Computed values

Formula & Space group & Theory & Result \\
\hline
BaSr2Mg3 & P4/mmm & r2SCAN & bare Drude plasma energy 3.80 eV; unscreened plasma energy (minimum over polarisation directions) 3.47 eV; lowest-energy plasmon 7.92 eV; plasmonic quality factor −ε1/ε2 at 633 nm 0.25; percentage of solar radiation absorbed by an opaque slab 37 %; visible light transmission (VLT) through a 10 nm film 35 % \\
Pt2CuAu & C2/m & r2SCAN & bare Drude plasma energy 6.67 eV; unscreened plasma energy (minimum over polarisation directions) 5.58 eV; plasmonic quality factor −ε1/ε2 at 633 nm 0.62; percentage of solar radiation absorbed by an opaque slab 29 %; visible light transmission (VLT) through a 10 nm film 24 %; width of the hyperbolic frequency range 0.00 eV \\